Calculated properties

NbCu2 [I4/mmm, #139]; TPSS; electronic DOS in a window of about ±0.2 eV centered on the Fermi energy 0.716 states/eV per atom; mean carrier speed at the Fermi energy 5.688 10⁵ m/s
TiIrRhIn [I-4m2], -1% biaxial strain in the (001) plane; PBEsol+DMFT; largest paramagnetic-state d-shell local moment at long times 0.063 Bohr magnetons; maximum instantaneous local moment of a d shell 1.523 Bohr magnetons; mass enhancement factor 1.097
Na3TaSe3S [Cm, #8]; DFT (PBEsol); electron band mass 0.98 m0
Be2Sn2P3Sb [C2, #5], constrained to the Be2Sn2P3As lattice; hybrid DFT (HSE06); nearest-neighbor distance averaged over all atoms 2.256 Å; ⟨d⟩ from the Sb site to its 2 NNs 2.372 Å